Formula, System, Functional, Shortest In-In distance within the cluster [Å], Shortest distance to a surface S atom [Å], Net Bader charge on the cluster [e], Net Hirshfeld spin moment on the cluster [μB], Adhesion energy against the free cluster frozen in this shape (positive if bound) [eV]
In_6 on ML 1T-HfS₂, most stable flat-lying geometry, r2SCAN+rVV10, 3.02, 2.70, 2.53, 0.3, 5.38